We ran PBEsol, with HSE06's band energies on Al2BeN4Si in I-42m, #121 and found that its weighted electron mobility, the mobility times the density-of-states mass to the power 3/2 is 190 cm²/(V s) and its electron mobility along c, where the crystal is tetragonal, trigonal or hexagonal is 640 cm²/(V s).
We ran PBEsol, with HSE06's band energies on BaN2Zr in P4/nmm, #129 and found that its weighted electron mobility, the mobility times the density-of-states mass to the power 3/2 is 85 cm²/(V s) and its electron mobility along c, where the crystal is tetragonal, trigonal or hexagonal is 0.0 cm²/(V s).
When MgTe4Zn3 in I-42m, #121 is calculated with PBEsol, with HSE06's band energies, the weighted electron mobility, the mobility times the density-of-states mass to the power 3/2 is 42 cm²/(V s) and the electron mobility along c, where the crystal is tetragonal, trigonal or hexagonal is 810 cm²/(V s).
When Li2CaSiO4 in I-42m is calculated with PBEsol, with HSE06's band energies, the weighted electron mobility, the mobility times the density-of-states mass to the power 3/2 is 18 cm²/(V s) and the electron mobility along c, where the crystal is tetragonal, trigonal or hexagonal is 48 cm²/(V s).
We ran PBEsol, with HSE06's band energies on LiO2Sc in I41/amd, #141 and found that its weighted electron mobility, the mobility times the density-of-states mass to the power 3/2 is 49 cm²/(V s), its electron mobility along c, where the crystal is tetragonal, trigonal or hexagonal is 24 cm²/(V s) and its valley factor of the electrons is 1.2.
We ran PBEsol, with HSE06's band energies on chalcopyrite GaLiTe2 in I-42d, #122 and found that its weighted electron mobility, the mobility times the density-of-states mass to the power 3/2 is 58 cm²/(V s) and its electron mobility along c is 22 cm²/(V s).
When Cd2InNaTe4 in I-42m, #121 is calculated with PBEsol, with HSE06's band energies, the weighted electron mobility, the mobility times the density-of-states mass to the power 3/2 is 34 cm²/(V s) and the electron mobility along c, where the crystal is tetragonal, trigonal or hexagonal is 660 cm²/(V s).
We ran PBEsol, with HSE06's band energies on BaLi2SnTe4 in I-42m, #121 and found that its weighted electron mobility, the mobility times the density-of-states mass to the power 3/2 is 23 cm²/(V s) and its electron mobility along c, where the crystal is tetragonal, trigonal or hexagonal is 130 cm²/(V s).
We ran PBEsol, with HSE06's band energies on 2H-AgAlO2 and found that its weighted electron mobility, the mobility times the density-of-states mass to the power 3/2 is 62 cm²/(V s) and its electron mobility along c, where the crystal is tetragonal, trigonal or hexagonal is 220 cm²/(V s).
We ran PBEsol, with HSE06's band energies on LiPSr in P63/mmc, #194 and found that its weighted electron mobility, the mobility times the density-of-states mass to the power 3/2 is 76 cm²/(V s), its electron mobility along c, where the crystal is tetragonal, trigonal or hexagonal is 28 cm²/(V s) and its valley factor of the electrons is 4.7.
When Ag2AlGaSe4 in I-4, #82 is calculated with PBEsol, with HSE06's band energies, the weighted electron mobility, the mobility times the density-of-states mass to the power 3/2 is 44 cm²/(V s) and the electron mobility along c is 820 cm²/(V s).
When AgInS4Zn2 in I-42m, #121 is calculated with PBEsol, with HSE06's band energies, the weighted electron mobility, the mobility times the density-of-states mass to the power 3/2 is 40 cm²/(V s) and the electron mobility along c, where the crystal is tetragonal, trigonal or hexagonal is 470 cm²/(V s).
We ran PBEsol, with HSE06's band energies on bromellite (BeO) and found that its weighted electron mobility, the mobility times the density-of-states mass to the power 3/2 is 200 cm²/(V s) and its electron mobility along c, where the crystal is tetragonal, trigonal or hexagonal is 450 cm²/(V s).
We ran PBEsol, with HSE06's band energies on CuInSe4Zn2 in I-42m, #121 and found that its weighted electron mobility, the mobility times the density-of-states mass to the power 3/2 is 75 cm²/(V s) and its electron mobility along c, where the crystal is tetragonal, trigonal or hexagonal is 1500 cm²/(V s).
We ran PBEsol, with HSE06's band energies on Al2GeN4Zn in I-42m, #121 and found that its weighted electron mobility, the mobility times the density-of-states mass to the power 3/2 is 150 cm²/(V s), its weighted hole mobility, the mobility times the density-of-states mass to the power 3/2 is 280 cm²/(V s), its hole mobility in the basal plane, where the crystal is tetragonal, trigonal or hexagonal is 56 cm²/(V s), its electron mobility along c, where the crystal is tetragonal, trigonal or hexagonal is 780 cm²/(V s) and its ambipolar mobility is 98.4 cm²/(V s).
When O2SSc2 in P63/mmc, #194 is calculated with PBEsol, with HSE06's band energies, the weighted electron mobility, the mobility times the density-of-states mass to the power 3/2 is 97 cm²/(V s), the weighted hole mobility, the mobility times the density-of-states mass to the power 3/2 is 53 cm²/(V s), the hole mobility in the basal plane, where the crystal is tetragonal, trigonal or hexagonal is 43 cm²/(V s), the electron mobility along c, where the crystal is tetragonal, trigonal or hexagonal is 54 cm²/(V s) and the ambipolar mobility is 42.5 cm²/(V s).